Crystal, Space group, Method, Result
CaCo2RhSi2, Imma, DFT-r2SCAN, average net Bader charge per Ca atom 1.38 e; average net Bader charge per Co atom -0.54 e; average net Bader charge per Rh atom -0.92 e; average net Bader charge per Si atom 0.31 e
C16H36Ag2N4O5, C2, r²SCAN+rVV10, average net Bader charge per Ag atom 0.53 e; average net Bader charge per C atom 0.30 e; average net Bader charge per O atom -1.28 e; average net Bader charge per N atom -1.14 e; average net Bader charge per H atom 0.14 e
La6Rh3Ag, P2_1/m, DFT-r2SCAN, average net Bader charge per La atom 1.18 e; average net Bader charge per Rh atom -1.89 e; average net Bader charge per Ag atom -1.40 e
Ca2Pd3Si2, C2/m, DFT-r2SCAN, average net Bader charge per Ca atom 1.39 e; average net Bader charge per Pd atom -0.87 e; average net Bader charge per Si atom -0.08 e
La2Ni15Al2, R-3m, DFT-r2SCAN, average net Bader charge per La atom 1.45 e; average net Bader charge per Ni atom -0.40 e; average net Bader charge per Al atom 1.57 e
Co3Ni2Rh2, C2/m, DFT-r2SCAN, average net Bader charge per Co atom 0.25 e; average net Bader charge per Ni atom 0.04 e; average net Bader charge per Rh atom -0.42 e
Ca2InRuO6, P2_1/c, DFT-r2SCAN, average net Bader charge per Ca atom 1.60 e; average net Bader charge per In atom 1.97 e; average net Bader charge per Ru atom 2.14 e; average net Bader charge per O atom -1.22 e
Cr5Mn, C2/m, DFT-r2SCAN, average net Bader charge per Cr atom 0.02 e; average net Bader charge per Mn atom -0.12 e